α-quartz silicon(IV) oxide, substitutional B on the Si site neighboring substitutional C on the O site (B_Si–C_O), charge +1, C1 symmetry, local vibrational mode: the 3rd highest of 4 by HSE06 at r2SCAN's lattice (remark: its lab check passed, but had no case like this) → harmonic wavenumber ν̃ 1334 cm⁻¹
amorphous InGaZnO4 (cooled at 3 K/ps), O atom (bonded to 2 In, 1 Ga and 1 Zn; 2.70 Å from the defect) at interstitial H (charge -1; as H on metal; nearest metals Ga at 1.7 Å, Zn at 1.8 Å, Ga at 2.5 Å, In at 2.9 Å and In at 3.2 Å) by DFT-r2SCAN (remark: such values missed their lab check; a learned potential made the glass; usually not the lowest form at this charge) → ¹⁷O quadrupole coupling constant (C_Q) 1.85 MHz, quadrupolar asymmetry parameter ηQ 0.64
hydroxylated monoclinic HfO2(001) surface bearing 7.6 bridging OH/nm², etch step HCl(g) → Cl (on 1 Hf) + H (on 1 O) (HCl splitting its H-Cl bond, starting over Hf and O), 1.06 nm² supercell by ωB97M-V//r2SCAN+rVV10 (remark: not checked against measurements) → reactant adsorption energy before reaction (negative means binding) -0.31 eV, reaction energy ΔEr from the isolated reactants to the product -1.64 eV
cyclo[C(CH)CCCCHCH]* + O* → cyclo[C(C)CCCCHCH]* + OH* on Ru(10-15) by harmonic transition-state theory on RPBE//rev-vdW-DF2 → log10 of the forward rate constant in site⁻¹ s⁻¹ at 200 °C and unit coverages -4.6, log10 of the forward rate constant in site⁻¹ s⁻¹ at 300 °C and unit coverages -1.5, log10 of the forward rate constant in site⁻¹ s⁻¹ at 400 °C and unit coverages 0.7, log₁₀(k_−1/s⁻¹), reverse step, per site with θ = 1 for each reacting adsorbate, T = 300 °C 1.9
t-ZrO2 (P42/nmc) with 3.12% N on the anion sites and 1.56% compensating O vacancies (per O site), epitaxially matched to polar-phase (001) at 0% in-plane biaxial strain, oriented to minimize its own energy, Zr32O61N2 cell by r2SCAN+rVV10 → cell volume normalized per cation site 33.87 Å3, in-plane film stress, averaged over the two in-plane directions (tensile > 0) 1.5 GPa